Compound & Symmetry & System & Functional & Result \\
\hline
ZrF$_{4}$ & I4$_{1}$/amd & $\mathrm{Hf_{Zr}}$, 1 in 8 & HSE06 & calculated widest gap near the Fermi level 8.146 eV; calculated gap between filled and empty levels 8.146 eV \\
Sr$_{2}$P & R$\bar{3}$m & - & vdW-DF3-opt1 & density of states within about 0.2 eV of the Fermi level 0.525 states/eV per atom; mean Fermi velocity 3.393 10⁵ m/s \\
Ga$_{2}$AlP$_{2}$As & P3m1 & $\mathrm{Sn_{P}}$ (site 3 of 4), 1 in 12 & r2SCAN & substitution energy 2.3 eV \\
BaSrS$_{2}$O$_{8}$ & P$\bar{3}$m1 & - & HSE06 & calculated widest gap near the Fermi level 6.800 eV; calculated gap between filled and empty levels 6.800 eV \\